Ga3PAs2 (P3m1, trigonal) / PBE0@PBE / calculated band gap 2.32 eV
TiAlO3 (R3c, rhombohedral) / SevenNet-l3i5 (machine-learned potential) (remark: without LO-TO splitting) / top optical phonon 643 cm-1
HFeSe2 (Pnnm), +2.4% biaxial strain in the (001) plane / DFT (PBEsol) / calculated band gap 0.00 eV
NiCuSi2 (Pmn2_1, orthorhombic) / DFT (PBEsol) / energy of formation -0.23 eV/atom
Ta2Mo2GeSi7 (Imm2, orthorhombic) / DFT-LDA / density of states within about 0.4 eV of the Fermi level 0.290 states/eV per atom
In2GaAlS6 (P-6m2, hexagonal) / r2SCAN meta-GGA / energy of formation -0.81 eV/atom
Ga4NP3 (P-4m2, tetragonal) / r2SCAN meta-GGA (remark: without LO-TO splitting) / top optical phonon 482 cm-1
InGa2N3 (C222) / DFT (PBEsol) / lattice constant a 4.657 Å / lattice constant b 13.94 Å / lattice constant c 4.672 Å / density 6.487 g/cm³ / mean distance to the nearest neighbour 1.989 Å
HfTaC2 (Pm, monoclinic) / PET-MAD-S 1.6 (machine-learned potential) / bulk modulus 237 GPa
Mg4SSeTe2 (P-42m, tetragonal), +0.5% biaxial strain in the (001) plane / DFT (PBEsol) / volume 28.6 Å³/atom
WPO5 (P4/nmm) / MACE-MPA-0 (machine-learned potential) (remark: without LO-TO splitting) / top optical phonon 1043 cm-1
cubic perovskite BaVO3 / r2SCAN meta-GGA / net moment 0.20 μB/atom